First-principles data

According to HSE06 hybrid DFT, CaWO4 in No. 88 (uniaxial strain ∥ [001]: -1.5%) has a calculated smallest direct gap of 5.822 eV, an energy relative to the unstrained cell of 1.016 meV/atom and a uniaxial stress, positive in tension of -1.668 GPa. According to HSE06+D3(BJ), Ga4Se3S in P63mc (-2.4% biaxial strain in the (0001) plane) has a calculated smallest direct gap of 2.592 eV, an energy relative to the unstrained cell of 11.68 meV/atom and a mean in-plane stress, positive in tension of -3.543 GPa. According to HSE06+D3(BJ), β-oxalic acid (C2H2O4) (at 2 GPa) has a calculated smallest direct gap of 5.221 eV. According to DD-RSH-CAM, Cs2PbBr4 in No. 12 has a calculated smallest direct gap of 5.167 eV. According to HSE06 hybrid DFT, In3GaP3Sb in R3m (on the lattice of In3GaAs3Sb) has a calculated smallest direct gap of 0.254 eV. According to HSE06 hybrid DFT, In2Al3AsSb4 in R3m has a calculated smallest direct gap of 0.416 eV and a hole mass (harmonic mean over directions) of 0.142 m_e. At the HSE06 hybrid DFT level, LaSc5O9 in No. 8 (ε = -2.4% along [010], all other strain components zero) shows a calculated smallest direct gap of 4.886 eV. According to PBEsol+SOC, CuMn2InS4 in I-42m has a calculated smallest direct gap of 1.085 eV. According to r2SCAN meta-GGA, rock-salt ZnO in Fm-3m (+0.75% uniaxial strain along [001]) has a calculated smallest direct gap of 2.866 eV. Experimentally, unstrained ZnO (wurtzite, P63mc) has a band gap of 3.2 eV. At the HSE06 hybrid DFT level, TlScF6 in No. 148 (ε = +3.6% along [0001], all other strain components zero) shows a calculated smallest direct gap of 6.237 eV. At the HSE06 hybrid DFT level, AlSiTe3 in No. 12 ((001)-plane biaxial strain: +1.5%, cell clamped out of plane) shows a calculated smallest direct gap of 1.810 eV. At the HSE06 hybrid DFT level, wurtzite AlP ((0001)-plane biaxial strain: +2%, cell clamped out of plane) shows a calculated smallest direct gap of 2.980 eV. When unstrained AlP (zincblende, F-43m) is measured, the smallest direct gap is 3.62 eV (300 K, excitonic gap, photoluminescence). At the OFR2 level, B2NP in No. 31 shows a calculated smallest direct gap of 0.844 eV. At the TASK level, GaSc2In3N6 in No. 156 shows a calculated smallest direct gap of 2.391 eV. According to DD-r²SCANH, zincblende CuBr (at 1.5 GPa) has a calculated smallest direct gap of 1.849 eV. In the lab, CuBr (F-43m) at ambient pressure shows a band gap of 3.08 eV (direct). According to HSE06 hybrid DFT, stannite Cu2CdSiTe4 in I-42m (+1% biaxial strain in the (110) plane) has a calculated smallest direct gap of 1.229 eV, an energy relative to the unstrained cell of 1.652 meV/atom and a mean in-plane stress, positive in tension of 0.929 GPa.